Calculated properties

At the r2SCAN meta-GGA level, the (010) surface of YZrSe3 in P21/m (3.8 Å film) shows an ionization energy of 4.42 eV.
At the optB86b-vdW level, an Y-for-Sb substitution (6-fold site) in rhombohedral Sb4Te3 in R-3m, no. 166 (1 out of 16) (remark: doubtful: it includes the strain energy of another functional's geometry) shows a substitution energy of -2.93 eV.